double perovskite NaLaFeWO<sub>6</sub>, point defect Zr<sub>La</sub>, substituted fraction x = 1/4 | optB88-vdW (remark: doubtful: it includes the strain energy of another functional's geometry) | energy of substitution 1.55 eV
(100)-oriented BaMg<sub>2</sub>AgSi surface (I4mm), t<sub>film</sub> = 9.1 Å | DFT (PBEsol) | γ<sub>surf</sub> 0.87 J/m²
(110)-oriented full-Heusler TiRu<sub>2</sub>Ge surface, t<sub>film</sub> = 4.3 Å | DFT (r2SCAN) | density of states within about 0.2 eV of the Fermi energy 0.624 states/eV per atom
Fe<sub>6</sub>Pt<sub>3</sub>PdNi<sub>2</sub> (P4/mmm) | AM05 | density of states within about 0.4 eV of the Fermi energy 0.834 states/eV per atom | spin polarization near the Fermi level -47.60 % | maximum atom-resolved spin moment 2.825 μ_B